Calculated properties

Cu2RuBr6 in R-3
functional: r2SCAN+rVV10
E$_{form}$: -0.6 eV/atom

MgPd2Cu in Fm-3m
functional: MACE-MPA-0 (machine-learned potential)
Voigt–Reuss–Hill shear modulus: 33.90 GPa
Young's modulus (Voigt–Reuss–Hill average): 92.66 GPa
elastic tensor component C$_{11}$: 128.0 GPa
elastic tensor component C$_{12}$: 109.6 GPa
elastic tensor component C$_{44}$: 74.56 GPa
Poisson's ratio from the Hill-averaged bulk and shear moduli: 0.367